Calculated properties

lithium beryllium silicate (Li2BeSiO4) (space group I-42m) by r²SCANh -> net spin moment 0.00 μB per atom
thulium borate (TmBO3) (space group Ama2) by r²SCAN (remark: 4f moments left out) -> net spin moment 0.00 μB per atom
Sc3Ni7Si5 (space group Fmm2) by r²SCAN -> net spin moment 0.00 μB per atom
TiCrRuGe (space group F-43m) by PBE -> net spin moment 0.49 μB per atom
lead tetrachloride (PbCl4) (space group C2/c) by PBE -> net spin moment 0.00 μB per atom
Cs2FeCl4 (space group Imma) by r²SCAN+U+rVV10 -> net spin moment 0.00 μB per atom
W3Mo2F15 (space group R-3m) by r²SCAN+U -> net spin moment 0.00 μB per atom
SrMg2Hf3N6 (space group P-3m1) by r²SCAN -> net spin moment 0.00 μB per atom
MgZn2BeTe4 (space group I-42m) by r²SCAN+rVV10 -> net spin moment 0.00 μB per atom
CsV2F7 (space group C2) by r²SCAN+U -> net spin moment 0.00 μB per atom
EuGaGe (space group P-3m1) by r²SCAN -> net spin moment 0.00 μB per atom
Rb5AuSn4 (space group Cm) by r²SCAN -> net spin moment 0.00 μB per atom
NaBrF2 (space group R-3m) by r²SCAN+rVV10 -> net spin moment 0.00 μB per atom
V3SiC (space group Cmcm) by r²SCAN -> net spin moment 0.00 μB per atom
Ti2C3 (space group I-43d) by PBE -> net spin moment 0.00 μB per atom
TiCo2Al5 (space group I4/mmm) by r²SCAN -> net spin moment 0.00 μB per atom
vanadium pentafluoride (VF5) (space group I4/m) by r²SCAN+U+rVV10 -> net spin moment 0.00 μB per atom
germanium (Ge) (space group P-6m2) by r²SCAN -> net spin moment 0.00 μB per atom
Cs2CoAlO4 (space group C2) by r²SCAN+U -> net spin moment 0.00 μB per atom
Rb3Ni2F8 (space group Pmma) by r²SCAN+U -> net spin moment 0.00 μB per atom
lithium indium diselenide (LiInSe2) (space group R-3m) by r²SCAN+rVV10 -> net spin moment 0.00 μB per atom
Na2PdF4 (space group P4/mmm) by r²SCAN+rVV10 -> net spin moment 0.00 μB per atom
tetragonal Ba2CoSi2O7 by PBEsol (remark: the magnetic order is undecided) -> net spin moment 0.00 μB per atom
HgBF4 (space group C2) by r²SCAN -> net spin moment 0.00 μB per atom